Computed values

Compound	Theory	Remark	Ru interstitial(cy) migration barrier along [1-45] [eV]
Ru diffusion along the Σ7(321)[-111] STGB in fcc Rh	r2SCAN	this method missed its lab check; may depend on the cell's width	1.61